Computed values

DFT-r2SCAN gives PdHfO4 (Cmmm) a bulk modulus of 225 GPa.